Relaxed structures from a DFT study of interstitial Co in HfZrO4 (P21)

They can include metastable forms and reference structures, such as a clean host or a free molecule. Learned potentials proposed many of the starting structures, and made any amorphous part.

A periodic cell (CoHf16O64Zr16, charge +4, atomic moments summing to 1 μB), relaxed in r2SCAN with forces of up to 0.17 eV/Å left:
97
Lattice="-0.0046 0 10.5321 10.0993 0 5.2652 -0.0023 10.1551 5.266" pbc="T T T"
Zr 1.157 2.56 2.526
Zr 3.864 0.026 2.732
O 2.811 3.272 3.451
O 0.189 1.287 3.837
O 5.201 1.266 3.804
O 0.235 6.334 3.846
O 0.129 3.807 4.093
O 2.816 0.717 4.466
O 2.783 5.916 4.695
Hf 3.823 2.43 5.159
Hf 1.109 5.077 5.48
O 2.232 3.346 6.008
O 7.326 3.276 6
O 2.22 8.426 6.009
O 4.908 1.179 6.393
O 9.919 1.285 6.476
O 4.837 6.323 6.472
O 4.988 3.747 6.915
O 7.259 0.633 7.104
O 2.205 0.749 7.085
O 7.25 5.848 7.195
O 2.112 5.775 7.267
Zr 6.372 2.384 7.675
Zr 1.147 2.529 7.695
Zr 1.176 7.62 7.717
Zr 6.226 7.622 7.731
Zr 3.844 5.029 8.022
Zr 8.926 5.108 8.079
O 2.835 3.153 8.591
O 2.874 8.345 8.598
O 7.936 8.363 8.611
O 7.793 3.391 8.704
O 0.187 1.257 9.109
O 5.168 1.347 9.058
O 5.209 6.343 9.087
O 0.159 6.364 9.143
O 0.149 3.804 9.321
O 0.183 8.895 9.303
O 5.248 8.906 9.265
O 2.801 0.541 9.686
O 7.852 0.83 9.719
O 7.947 5.875 9.815
O 4.75 4.015 9.854
O 2.776 5.828 9.874
Hf 3.729 2.186 10.31
Hf 8.949 7.643 10.332
Hf 3.899 7.714 10.299
Hf 8.883 2.552 10.383
Hf 6.269 10.097 10.621
Hf 6.272 0.006 10.679
Hf 0.938 5.123 10.654
Hf 6.367 5.099 10.692
Hf 1.166 10.142 10.681
O 2.346 3.491 11.124
O 7.186 3.314 11.248
Co 3.6 4.829 11.153
O 7.255 8.308 11.217
O 2.226 8.367 11.239
O 4.739 6.241 11.615
O 4.917 1.274 11.686
O 9.902 1.266 11.685
O 9.874 6.363 11.742
O 9.867 3.807 11.938
O 4.893 8.797 11.875
O 9.92 8.899 11.895
O 2.301 0.968 12.227
O 4.767 3.882 12.261
O 7.253 0.778 12.401
O 2.308 5.624 12.355
O 7.151 5.804 12.458
Zr 6.227 2.531 13.035
Zr 6.276 7.645 13.033
Zr 1.204 7.654 13.007
Zr 3.871 10.094 13.21
Zr 8.917 0 13.28
Zr 8.875 5.096 13.333
Zr 8.961 10.151 13.314
Zr 3.861 5.089 13.739
O 2.955 8.23 13.835
O 7.885 3.29 13.896
O 7.94 8.342 13.882
O 5.287 6.381 14.474
O 0.231 8.876 14.546
O 5.266 8.944 14.555
O 5.16 3.793 14.84
O 7.898 0.757 15.042
O 7.919 5.824 15.121
Hf 8.916 2.502 15.593
Hf 8.913 7.644 15.64
Hf 3.905 7.693 15.669
Hf 1.115 10.13 15.95
Hf 6.276 5.068 16.06
O 7.272 8.418 16.5
O 9.915 6.384 17.042
O 9.964 3.818 17.204
O 4.879 8.898 17.17
O 9.946 8.89 17.18

A periodic cell (CoHf16O64Zr16, charge +4, atomic moments summing to 2.9 μB), relaxed in r2SCAN with forces of up to 0.41 eV/Å left:
97
Lattice="-0.0046 0 10.5321 10.0993 0 5.2652 -0.0023 10.1551 5.266" pbc="T T T"
O 2.198 0.621 1.93
Zr 1.185 2.492 2.537
Zr 3.876 0.011 2.844
O 2.925 3.254 3.26
O 0.084 1.21 3.694
O 5.264 1.288 3.859
O 0.156 6.38 3.898
O 0.197 3.803 4.074
O 2.813 0.821 4.541
O 7.918 0.772 4.542
Hf 3.932 2.557 5.053
Hf 6.23 0.019 5.423
Hf 1.128 5.171 5.402
O 2.251 3.389 5.823
O 7.189 3.355 5.994
O 2.24 8.138 6.143
O 4.901 1.288 6.446
O 4.808 6.358 6.518
O 4.824 3.819 6.67
O 2.21 0.769 7.112
O 7.342 0.863 7.094
O 2.072 5.69 7.239
O 7.202 5.838 7.191
Zr 1.226 2.599 7.359
Zr 6.212 2.584 7.728
Zr 6.206 7.629 7.786
Zr 1.162 7.549 7.88
Zr 3.874 0.038 8.003
Zr 3.823 5.102 8.065
Zr 8.907 5.093 8.074
O 2.847 3.187 8.637
O 7.907 3.301 8.604
O 2.824 8.379 8.728
O 7.878 8.394 8.656
O 0.222 1.381 8.848
O 5.155 1.29 9.127
O 0.133 6.257 9.201
O 5.184 6.365 9.161
O 5.275 3.862 9.295
O 0.332 3.708 9.448
O 0.137 8.807 9.421
O 5.223 8.897 9.38
O 7.815 0.762 9.8
O 2.8 5.85 9.839
O 7.868 5.885 9.835
O 2.653 1.015 9.91
Co 1.354 2.267 9.977
Hf 8.867 2.549 10.302
Hf 4.092 2.627 10.384
Hf 3.859 7.622 10.391
Hf 8.857 7.633 10.392
Hf 6.219 5.137 10.698
Hf 1.199 10.092 10.654
Hf 1.132 5.197 10.786
O 2.242 3.289 11.204
O 7.232 3.322 11.236
O 0.17 1.413 11.328
O 7.271 8.45 11.336
O 2.233 8.379 11.369
O 9.963 1.278 11.545
O 4.875 1.299 11.732
O 4.847 6.383 11.773
O 9.858 6.408 11.78
O 4.865 3.854 11.908
O 9.867 3.858 11.883
O 4.848 8.923 11.971
O 9.976 8.942 12.017
O 7.232 0.772 12.432
O 2.161 5.84 12.472
O 7.188 5.829 12.459
Zr 6.246 2.578 12.991
Zr 6.182 7.639 13.027
Zr 1.164 7.671 13.076
Zr 8.882 0 13.29
Zr 8.845 5.117 13.298
Zr 3.859 5.104 13.351
Zr 8.796 10.046 13.384
O 7.987 3.272 13.894
O 7.886 8.298 13.953
O 2.687 8.655 14.174
O 5.211 6.381 14.439
O 5.263 3.844 14.577
O 5.207 8.916 14.588
O 0.094 8.92 14.655
O 7.87 5.799 15.111
O 2.813 5.911 15.055
Hf 8.721 2.528 15.661
Hf 3.922 7.604 15.657
Hf 8.856 7.58 15.708
Hf 6.179 5.124 16.002
Hf 1.323 9.762 16.044
Hf 6.207 10.143 15.998
O 7.227 8.396 16.553
O 9.882 6.392 17.073
O 9.939 3.821 17.248
O 4.837 8.898 17.223
O 9.928 8.901 17.265

A periodic cell (CoHf16O64Zr16, charge +5, atomic moments summing to 1.8 μB), relaxed in r2SCAN with forces of up to 0.13 eV/Å left:
97
Lattice="-0.0046 0 10.5321 10.0993 0 5.2652 -0.0023 10.1551 5.266" pbc="T T T"
Zr 1.155 2.576 2.529
Zr 3.865 0.019 2.741
O 2.781 3.311 3.508
O 0.185 1.305 3.832
O 5.195 1.275 3.809
O 0.242 6.344 3.853
O 0.12 3.819 4.099
O 2.809 0.744 4.453
O 2.787 5.928 4.691
Hf 3.843 2.44 5.153
Hf 1.105 5.096 5.477
O 7.316 3.289 6.005
O 2.239 8.465 6.031
O 2.249 3.353 6.079
O 4.904 1.179 6.395
O 9.934 1.294 6.48
O 4.846 6.336 6.477
O 4.96 3.751 6.916
O 7.257 0.651 7.112
O 2.193 0.782 7.093
O 7.254 5.86 7.193
O 2.119 5.797 7.259
Zr 6.359 2.392 7.684
Zr 1.038 2.517 7.67
Zr 1.182 7.638 7.724
Zr 6.241 7.637 7.737
Zr 8.965 0.008 8.045
Zr 3.872 5.107 8.003
Zr 8.932 5.121 8.077
O 2.814 3.187 8.544
O 2.879 8.354 8.618
O 7.942 8.376 8.623
O 7.769 3.424 8.711
O 0.176 1.262 9.111
O 5.142 1.37 9.065
O 0.156 6.38 9.136
O 5.23 6.358 9.1
O 0.135 3.811 9.294
O 0.19 8.911 9.305
O 5.248 8.914 9.275
O 2.802 0.559 9.677
O 7.845 0.85 9.71
O 4.716 4.016 9.84
O 7.955 5.895 9.814
O 2.792 5.843 9.869
Hf 3.903 7.714 10.322
Hf 8.957 7.66 10.34
Hf 3.761 2.145 10.394
Hf 8.853 2.57 10.366
Hf 0.925 5.133 10.628
Hf 6.274 10.098 10.633
Hf 6.363 5.124 10.662
Hf 1.175 10.153 10.681
O 2.301 3.497 10.952
Co 3.585 4.806 11.149
O 7.139 3.33 11.245
O 7.262 8.318 11.228
O 2.234 8.386 11.253
O 4.727 6.213 11.637
O 4.961 1.233 11.704
O 9.887 1.277 11.675
O 9.88 6.372 11.744
O 9.834 3.82 11.915
O 4.898 8.796 11.886
O 9.931 8.911 11.898
O 2.365 1.055 12.182
O 4.627 3.791 12.241
O 2.295 5.575 12.341
O 7.274 0.798 12.404
O 7.132 5.8 12.448
Zr 6.238 2.529 13.04
Zr 1.206 7.665 13.014
Zr 6.279 7.653 13.039
Zr 3.861 10.102 13.207
Zr 8.862 5.115 13.33
Zr 3.865 5.122 13.735
O 2.958 8.231 13.841
O 7.886 3.298 13.895
O 7.942 8.359 13.89
O 5.292 6.398 14.488
O 0.244 8.886 14.552
O 5.266 8.961 14.557
O 5.17 3.808 14.811
O 7.895 0.769 15.048
O 7.922 5.836 15.118
Hf 8.909 2.51 15.604
Hf 8.926 7.659 15.64
Hf 3.909 7.714 15.674
Hf 6.294 10.148 15.944
Hf 1.123 10.146 15.953
Hf 6.286 5.079 16.058
O 7.29 8.427 16.513
O 9.92 6.396 17.043
O 9.964 3.829 17.197
O 4.892 8.892 17.18
O 9.953 8.904 17.184
Zr 8.909 10.148 18.554

A periodic cell (CoHf16O64Zr16, charge +5, atomic moments summing to 3.7 μB), relaxed in r2SCAN with forces of up to 0.22 eV/Å left:
97
Lattice="-0.0046 0 10.5321 10.0993 0 5.2652 -0.0023 10.1551 5.266" pbc="T T T"
Zr 1.155 2.564 2.536
Zr 3.864 0.03 2.747
O 2.783 3.327 3.494
O 0.177 1.303 3.835
O 5.189 1.287 3.81
O 0.231 6.344 3.877
O 0.121 3.817 4.107
O 2.802 0.759 4.457
O 7.897 0.772 4.52
O 2.78 5.929 4.729
Hf 3.856 2.46 5.145
Hf 1.084 5.09 5.499
O 7.303 3.301 6.002
O 2.242 8.465 6.039
O 2.235 3.34 6.073
O 4.888 1.179 6.394
O 9.931 1.288 6.482
O 4.846 6.343 6.475
O 4.923 3.748 6.821
O 7.25 0.703 7.126
O 2.183 0.763 7.108
O 7.23 5.839 7.197
O 2.119 5.793 7.277
Zr 6.318 2.44 7.699
Zr 1.042 2.515 7.68
Zr 1.182 7.64 7.732
Zr 6.248 7.639 7.738
Zr 8.949 0.014 8.039
Zr 3.893 5.091 7.988
Zr 8.928 5.12 8.08
O 2.805 3.192 8.546
O 2.884 8.359 8.622
O 7.948 8.368 8.626
O 7.778 3.416 8.716
O 5.152 1.313 9.043
O 0.175 1.264 9.12
O 5.212 6.373 9.093
O 0.164 6.382 9.158
O 0.127 3.817 9.312
O 0.193 8.915 9.305
O 5.26 8.929 9.282
O 2.81 0.553 9.687
O 7.857 0.833 9.734
O 4.884 3.932 9.668
O 7.953 5.903 9.809
O 2.81 5.813 9.876
Hf 3.783 2.164 10.334
Hf 3.923 7.725 10.314
Hf 8.966 7.664 10.348
Hf 8.86 2.558 10.367
Hf 6.376 5.096 10.622
Hf 0.928 5.131 10.656
Hf 6.28 10.112 10.652
Hf 1.176 10.152 10.69
O 2.313 3.498 10.954
Co 3.628 4.814 11.141
O 7.278 8.345 11.242
O 2.246 8.384 11.25
O 7.151 3.314 11.26
O 4.747 6.227 11.63
O 4.957 1.264 11.69
O 9.887 1.276 11.687
O 9.871 6.372 11.766
O 9.832 3.82 11.927
O 4.907 8.789 11.89
O 9.935 8.913 11.906
O 2.352 1.037 12.203
O 4.614 3.803 12.156
O 7.264 0.776 12.422
O 2.209 5.667 12.412
O 7.126 5.781 12.438
Zr 6.264 2.515 13.049
Zr 1.209 7.633 13.01
Zr 6.286 7.635 13.041
Zr 3.854 10.08 13.206
Zr 8.862 5.119 13.341
Zr 3.801 5.158 13.753
O 2.957 8.214 13.849
O 7.896 3.293 13.902
O 7.944 8.357 13.887
O 5.27 6.396 14.483
O 0.242 8.887 14.561
O 5.271 8.943 14.565
O 5.176 3.82 14.739
O 7.905 5.854 15.101
Hf 8.905 2.507 15.619
Hf 8.927 7.668 15.641
Hf 3.917 7.728 15.684
Hf 6.291 10.146 15.941
Hf 6.28 5.085 16.032
Hf 1.125 10.145 15.959
O 7.282 8.419 16.516
O 9.872 6.386 17.044
O 9.969 3.821 17.207
O 4.891 8.908 17.186
O 9.955 8.895 17.182
Zr 8.92 10.139 18.561

A periodic cell (CoHf16O64Zr16, charge -3), relaxed in r2SCAN with forces of up to 0.16 eV/Å left:
97
Lattice="-0.0046 0 10.5321 10.0993 0 5.2652 -0.0023 10.1551 5.266" pbc="T T T"
O 2.16 0.653 1.94
Zr 1.201 2.716 2.523
O 3.109 2.988 3.274
O 5.276 1.21 3.879
O 0.17 1.303 3.873
O 0.158 6.422 3.88
O 2.854 5.81 4.547
O 2.862 0.718 4.585
O 7.891 0.692 4.575
Hf 3.908 2.502 5.075
Hf 1.138 0.086 5.415
Hf 1.135 4.999 5.43
O 2.176 3.226 5.909
O 7.187 3.229 5.918
O 2.197 8.346 5.959
O 4.837 6.329 6.438
O 4.84 1.215 6.457
O 9.906 1.273 6.477
O 4.84 3.783 6.616
O 2.148 5.778 7.149
O 2.124 0.735 7.212
O 7.2 0.68 7.185
O 7.206 5.765 7.158
Zr 6.221 2.526 7.696
Zr 1.171 7.605 7.722
Zr 1.163 2.565 7.761
Zr 6.224 7.575 7.753
Zr 8.942 0.032 8.036
Zr 3.846 5.062 8.018
Zr 9.012 5.054 8.045
Zr 3.835 10.128 8.102
O 2.922 3.185 8.557
O 7.869 3.199 8.598
O 2.877 8.252 8.618
O 7.919 8.343 8.597
O 5.23 1.246 9.124
O 0.176 1.295 9.146
O 5.193 6.301 9.079
O 0.152 6.4 9.113
O 0.211 3.838 9.332
O 5.245 3.785 9.282
O 0.191 8.931 9.304
O 10.068 3.746 9.44
O 5.2 8.82 9.384
O 2.815 5.696 9.72
O 2.85 0.73 9.835
O 7.887 0.669 9.829
O 7.883 5.857 9.791
Hf 3.886 2.516 10.333
Hf 8.938 7.625 10.344
Hf 8.835 2.47 10.391
Hf 3.726 7.458 10.441
Hf 6.258 5.054 10.636
Hf 1.182 0.022 10.739
Hf 6.199 10.081 10.7
Hf 1.196 5.039 10.9
O 2.185 3.214 11.192
O 7.212 3.254 11.233
O 7.266 8.336 11.229
O 2.188 8.575 11.176
O 5.015 6.323 11.643
O 4.844 1.236 11.731
O 9.873 6.346 11.732
O 9.872 1.3 11.773
O 4.862 3.757 11.841
O 9.915 8.885 11.923
O 9.899 3.797 11.973
O 2.552 6.335 12.013
O 4.865 8.832 11.994
O 7.204 0.705 12.44
O 7.238 5.726 12.444
Zr 1.196 7.719 12.91
Zr 6.203 2.528 12.998
Zr 6.245 7.565 12.991
Zr 8.908 0.02 13.35
Zr 3.894 4.979 13.263
Zr 8.949 5.091 13.347
Zr 3.844 10.15 13.315
Co 1.631 5.404 13.572
O 7.947 3.204 13.85
O 7.94 8.322 13.844
O 2.866 8.384 13.908
O 5.229 6.352 14.388
O 5.305 3.791 14.557
O 0.169 8.946 14.598
O 5.227 8.879 14.614
O 7.883 5.819 15.077
Hf 8.914 2.536 15.608
Hf 3.866 7.609 15.606
Hf 8.922 7.649 15.598
Hf 6.227 5.079 15.957
Hf 6.195 10.113 15.979
O 7.209 8.321 16.481
O 9.868 6.414 16.964
O 9.735 3.75 17.08
O 9.837 8.944 17.14
O 4.857 8.859 17.23

A periodic cell (CoHf16O64Zr16, charge -2, atomic moments summing to 1 μB), relaxed in r2SCAN with forces of up to 0.25 eV/Å left:
97
Lattice="-0.0046 0 10.5321 10.0993 0 5.2652 -0.0023 10.1551 5.266" pbc="T T T"
O 2.167 0.66 1.921
Zr 1.203 2.655 2.436
O 3.07 2.994 3.295
O 5.272 1.21 3.874
O 0.177 1.316 3.863
O 0.155 6.413 3.885
O 0.143 3.822 4.106
O 2.813 5.79 4.528
O 2.864 0.712 4.588
O 7.888 0.692 4.571
Hf 3.899 2.501 5.083
Hf 1.143 0.081 5.412
Hf 1.147 5.055 5.531
O 7.189 3.232 5.919
O 2.191 3.262 5.943
O 2.182 8.327 5.962
O 4.817 6.325 6.441
O 4.848 1.222 6.462
O 9.915 1.263 6.46
O 4.851 3.787 6.632
O 7.192 5.776 7.15
O 2.128 0.728 7.203
O 7.205 0.688 7.181
O 2.148 5.786 7.192
Zr 6.237 2.531 7.697
Zr 1.163 7.63 7.749
Zr 6.215 7.587 7.741
Zr 1.172 2.56 7.759
Zr 8.933 0.035 8.042
Zr 3.86 5.062 8.049
Zr 8.976 5.065 8.011
Zr 3.845 10.133 8.092
O 2.929 3.191 8.562
O 7.927 3.217 8.594
O 2.88 8.272 8.618
O 7.914 8.334 8.599
O 5.238 1.244 9.114
O 0.176 1.285 9.134
O 5.21 6.306 9.09
O 0.157 6.39 9.133
O 0.212 3.831 9.314
O 5.265 3.784 9.287
O 0.186 8.933 9.308
O 5.196 8.823 9.382
O 2.854 0.722 9.827
O 7.899 0.713 9.834
O 2.829 5.731 9.768
O 7.898 5.833 9.798
Hf 3.9 2.506 10.327
Hf 8.919 7.626 10.347
Hf 8.902 2.526 10.354
Hf 3.767 7.501 10.428
Hf 1.182 0.003 10.72
Hf 6.26 5.054 10.652
Hf 6.2 10.092 10.698
Hf 1.18 5.027 10.876
O 2.2 3.212 11.157
O 7.243 3.245 11.223
O 7.251 8.33 11.233
O 2.179 8.531 11.181
O 4.854 1.235 11.721
O 4.981 6.315 11.66
O 9.878 1.313 11.755
O 9.871 6.359 11.758
O 4.877 3.75 11.854
O 9.903 3.814 11.947
O 9.907 8.888 11.925
O 4.856 8.832 11.984
O 2.494 6.264 12.143
O 7.194 0.685 12.446
O 7.23 5.732 12.447
Zr 1.172 7.738 12.923
Zr 6.22 2.515 12.99
Zr 6.231 7.564 12.998
Zr 8.899 0.022 13.342
Zr 3.879 4.946 13.263
Zr 3.848 10.15 13.317
Zr 8.934 5.094 13.361
Co 1.522 5.302 13.543
O 7.95 3.21 13.846
O 7.929 8.334 13.85
O 2.85 8.378 13.91
O 5.201 6.333 14.387
O 5.292 3.781 14.559
O 0.16 8.935 14.593
O 5.224 8.87 14.609
O 7.872 5.824 15.077
Hf 8.908 2.526 15.597
Hf 3.858 7.605 15.605
Hf 8.915 7.648 15.601
Hf 6.208 5.073 15.954
Hf 6.211 10.122 15.965
O 7.214 8.329 16.481
O 9.868 6.419 16.971
O 9.726 3.739 17.057
O 9.847 8.949 17.145
O 4.85 8.859 17.218

A periodic cell (CoHf16O64Zr16, charge +5, atomic moments summing to 1.8 μB), relaxed in r2SCAN with forces of up to 0.14 eV/Å left:
97
Lattice="-0.0046 0 10.5321 10.0993 0 5.2652 -0.0023 10.1551 5.266" pbc="T T T"
O 2.169 0.801 1.863
Zr 1.121 2.53 2.47
Zr 3.88 0.1 2.757
O 2.839 3.084 3.457
O 0.214 1.27 3.901
O 5.246 1.338 3.898
O 0.124 6.342 3.898
O 0.184 3.801 4.078
O 7.883 0.775 4.544
O 2.895 0.67 4.595
O 2.756 5.777 4.619
Hf 3.871 2.493 5.183
Hf 6.251 0.024 5.392
Hf 1.168 0.054 5.407
Hf 1.019 5.047 5.498
O 2.158 8.383 5.896
O 7.304 3.224 6.036
O 2.237 3.352 6.052
O 4.93 6.287 6.183
O 4.859 1.188 6.501
O 9.898 1.294 6.494
O 4.92 3.714 6.714
O 7.254 5.789 7.148
O 2.189 5.875 7.057
O 2.159 0.711 7.164
O 7.195 0.654 7.187
Zr 6.285 7.626 7.628
Zr 1.173 2.534 7.75
Zr 1.106 7.637 7.686
Zr 6.276 2.48 7.795
Zr 3.812 4.976 7.958
Zr 8.931 0.048 8.076
Zr 3.869 0.106 8.093
Zr 8.892 5.053 8.074
O 2.804 8.447 8.493
O 7.942 3.268 8.639
O 7.958 8.335 8.574
O 2.848 3.249 8.692
O 5.138 6.345 8.887
O 0.16 1.289 9.143
O 0.085 6.351 9.095
O 5.22 1.294 9.175
O 5.285 8.929 9.245
O 0.201 3.841 9.349
O 0.238 8.884 9.337
O 5.209 3.818 9.351
O 2.729 5.868 9.649
O 2.819 0.784 9.815
O 7.875 0.796 9.805
O 7.838 5.863 9.798
Hf 3.873 7.624 9.95
Hf 8.914 2.53 10.387
Hf 3.874 2.56 10.392
Hf 8.859 7.644 10.36
Hf 1.136 5.116 10.639
Hf 1.158 0.014 10.704
Hf 6.212 0.018 10.694
Hf 6.234 5.051 10.654
O 7.167 8.362 11.226
O 7.306 3.363 11.269
O 2.326 8.131 11.323
O 4.607 6.31 11.439
O 2.385 3.594 11.457
O 4.853 1.277 11.747
O 9.913 1.289 11.739
O 9.802 6.354 11.744
O 4.97 3.76 11.935
O 9.879 8.905 11.916
O 9.898 3.81 11.981
O 4.734 8.747 12.025
O 7.218 0.762 12.435
O 7.074 5.831 12.432
Co 3.567 7.352 12.518
O 2.255 6.025 12.685
Zr 6.29 2.529 13.024
Zr 6.359 7.665 13.038
Zr 0.909 7.675 13.069
Zr 3.756 4.699 13.237
Zr 8.895 0.046 13.315
Zr 8.832 5.105 13.317
O 2.799 8.362 13.839
O 4.671 6.578 13.856
O 7.987 8.4 13.883
O 7.89 3.343 13.973
O 5.157 3.918 14.62
O 0.145 8.92 14.591
O 5.226 8.902 14.614
O 7.704 5.98 14.989
Hf 8.964 2.541 15.635
Hf 8.924 7.649 15.606
Hf 3.868 7.658 15.661
Hf 6.335 4.924 16.016
O 7.276 8.428 16.481
O 9.924 6.366 16.997
O 9.919 8.932 17.145
O 9.948 3.835 17.178
O 4.839 8.872 17.186

A periodic cell (CoHf16O64Zr16, charge +4, atomic moments summing to 0.9 μB), relaxed in r2SCAN with forces of up to 0.21 eV/Å left:
97
Lattice="-0.0046 0 10.5321 10.0993 0 5.2652 -0.0023 10.1551 5.266" pbc="T T T"
O 2.136 0.73 1.965
Zr 1.196 2.588 2.491
Zr 3.813 0.009 2.911
O 2.874 3.305 3.364
O 0.159 6.355 3.839
O 0.17 1.32 3.928
O 5.248 1.254 3.878
O 0.165 3.832 4.064
O 2.783 5.899 4.533
O 2.808 0.808 4.594
O 7.936 0.755 4.663
Hf 3.881 2.548 5.108
Hf 1.158 5.09 5.41
Hf 1.16 0.036 5.467
O 2.205 3.335 5.985
O 7.265 3.333 5.972
O 2.249 8.408 6.012
O 4.872 1.275 6.445
O 4.863 6.359 6.444
O 9.935 1.307 6.489
O 4.858 3.84 6.619
O 7.226 5.78 7.111
O 2.092 0.784 7.188
O 7.295 0.751 7.249
O 2.126 5.804 7.163
Zr 1.155 2.592 7.72
Zr 6.212 2.659 7.688
Zr 1.181 7.598 7.725
Zr 6.28 7.515 7.856
Zr 9.159 0.071 8.031
Zr 3.799 5.029 7.998
Zr 3.709 0.04 8.053
Zr 8.91 5.078 8.058
O 2.886 3.197 8.61
O 7.92 3.256 8.629
O 2.813 8.33 8.655
O 7.9 8.424 8.688
O 5.331 1.166 9.015
O 5.151 6.258 9.086
O 0.21 1.298 9.158
O 0.136 6.376 9.157
O 5.218 3.736 9.292
O 0.186 3.837 9.309
O 0.15 8.909 9.351
O 5.12 8.831 9.62
O 7.818 5.886 9.736
O 7.747 0.579 9.771
O 2.775 5.757 9.767
O 2.901 0.754 9.855
Hf 3.727 7.468 10.314
Hf 8.95 7.618 10.347
Hf 3.829 2.565 10.409
Hf 8.907 2.591 10.391
Hf 6.193 5.035 10.622
Hf 1.21 0.023 10.72
Hf 1.113 5.082 10.704
Hf 6.246 10.122 10.704
O 7.186 3.217 11.204
O 2.195 3.312 11.254
O 7.301 8.292 11.26
O 2.352 8.505 11.347
O 9.844 1.276 11.73
O 4.901 6.449 11.704
O 9.878 6.351 11.728
O 4.807 1.31 11.805
O 9.867 3.813 11.895
O 4.829 3.873 11.906
O 9.956 8.896 11.945
O 7.239 5.613 12.343
O 2.175 5.875 12.375
O 5.364 9.119 12.503
O 7.279 0.83 12.595
Zr 6.198 2.63 13.046
Zr 6.361 7.279 13.034
Zr 1.211 7.64 13.047
Zr 3.801 5.091 13.316
Zr 8.961 5.066 13.333
Zr 8.975 0.025 13.393
O 7.78 8.593 13.807
Co 6.488 9.924 13.821
O 7.921 3.323 13.929
O 2.947 8.371 13.91
O 5.131 6.341 14.38
O 5.227 3.83 14.584
O 0.235 8.897 14.623
O 7.72 6.108 14.886
O 5.357 8.927 14.929
Hf 8.921 2.551 15.631
Hf 3.855 7.607 15.675
Hf 8.944 7.653 15.698
Hf 6.198 5.118 15.929
Hf 6.226 10.144 16.39
O 7.335 8.389 16.655
O 9.87 6.377 16.992
O 9.919 3.829 17.192
O 9.984 8.896 17.244
O 4.953 8.882 17.486

A periodic cell (CoHf16O64Zr16, charge +3), relaxed in r2SCAN with forces of up to 0.21 eV/Å left:
97
Lattice="-0.0046 0 10.5321 10.0993 0 5.2652 -0.0023 10.1551 5.266" pbc="T T T"
O 2.257 0.781 1.944
Zr 1.155 2.652 2.386
Zr 4.069 0.056 2.735
O 2.862 3.266 3.328
O 0.229 1.216 3.7
O 0.094 6.278 3.794
O 5.206 1.313 3.882
O 0.164 3.762 3.993
O 2.678 0.628 4.499
O 7.846 0.818 4.554
Hf 3.835 2.576 5.082
Hf 1.134 5.051 5.331
Hf 6.205 0.038 5.433
O 2.132 3.237 5.908
O 7.249 3.331 5.946
O 2.239 8.291 5.963
O 4.795 1.275 6.427
O 9.917 1.279 6.398
O 4.825 6.348 6.425
O 4.819 3.811 6.6
O 2.19 5.632 7.047
O 7.173 5.805 7.127
O 7.146 0.784 7.155
O 0.305 9.127 7.212
O 2.221 0.835 7.297
Zr 1.142 2.627 7.74
Zr 6.201 2.585 7.684
Zr 1.344 7.329 7.734
Zr 6.224 7.602 7.693
Zr 8.766 0.031 8.037
Zr 8.852 5.039 7.967
Zr 3.905 5.061 8.03
Zr 3.913 0.026 8.089
Co 1.41 9.958 8.541
O 7.928 3.213 8.572
O 2.868 3.313 8.621
O 7.858 8.33 8.625
O 2.763 8.573 8.567
O 0.186 1.264 9.108
O 5.247 1.297 9.118
O 0.094 6.365 9.079
O 5.183 6.372 9.115
O 0.174 3.842 9.278
O 5.227 3.834 9.281
O 5.212 8.908 9.323
O 2.68 6.078 9.603
O 0.223 8.97 9.648
O 7.818 5.765 9.734
O 7.92 0.768 9.819
O 2.875 0.752 9.891
Hf 3.861 2.545 10.336
Hf 8.774 7.477 10.292
Hf 8.887 2.56 10.359
Hf 3.869 7.666 10.378
Hf 1.143 5.125 10.629
Hf 6.25 0.022 10.69
Hf 6.158 5.08 10.673
Hf 1.174 10.123 11.082
O 2.203 3.34 11.193
O 7.244 3.307 11.212
O 7.39 8.507 11.312
O 2.272 8.382 11.361
O 4.88 1.301 11.716
O 4.81 6.374 11.688
O 9.943 6.452 11.678
O 9.856 1.303 11.765
O 4.868 3.823 11.898
O 9.872 3.873 11.871
O 4.922 8.897 11.942
O 7.221 5.878 12.341
O 2.162 5.775 12.35
O 7.185 0.729 12.464
Zr 6.243 2.577 12.987
Zr 6.241 7.641 13.01
Zr 1.238 7.516 13.097
Zr 3.853 5.077 13.29
Zr 8.86 5.112 13.282
Zr 8.863 0.009 13.411
O 7.916 3.314 13.855
O 2.854 8.424 13.917
O 7.966 8.365 13.88
O 5.201 6.351 14.337
O 5.201 3.825 14.564
O 5.272 8.897 14.594
O 0.047 8.851 14.872
O 2.752 5.895 14.963
O 7.833 5.889 15.033
Hf 8.923 2.552 15.599
Hf 3.871 7.624 15.588
Hf 8.904 7.616 15.64
Hf 6.197 5.087 15.905
Hf 1.193 10.117 15.962
O 7.292 8.413 16.516
O 9.901 6.361 16.944
O 9.893 3.841 17.114
O 4.895 8.893 17.181
O 10.007 8.875 17.484
